DFT results

Al(CH3)3* → Al(CH3)2* + CH3* on I-precovered, Al-terminated Al3Ta(110) (5.7 I/nm²), A = 1.4 nm² by rev-vdW-DF2 (remark: this method missed its lab check on clean surfaces' barriers; the layer rearranges into a higher form than its reference, and a lower one may exist; it may split as it lands; only an estimate, as no saddle converged) -> activation barrier from the adsorbed reactant 0.41 eV
niobium-doped c-SrTiO3 (Pm-3m) (Nb on 12.5% of Ti sites, 2.1×10²¹ Nb atoms per cm³), regularly spaced neutral dopants, constrained to the pristine r2SCAN cell, no SO coupling by r²SCAN (remark: not checked against measurements; forms that distort the whole host were lower) -> band velocity relative to the undoped band's (corrected for the array's band folding, at the Fermi surface) 1.05, spectral weight kept by the unfolded band (at the Fermi surface) 97 %, share of the band on Nb (at the Fermi surface) 10 %, share of the band on the replaced atom before doping (at the Fermi surface) 12 %